We ran rev-vdW-DF2 on the CH₂CHCH* + O* → CHCHCH* + OH* step on the (110) surface of Mo and found that its C-H distance in the transition state (breaking bond) is 1.51 Å, its H-O distance in the transition state (forming bond) is 1.21 Å, its magnitude of the transition state's imaginary frequency (rigid slab) is 1342 cm-1, its net Bader charge on the adsorbate in the transition state is -1.92 e and its zero-point correction to the forward barrier is -0.10 eV.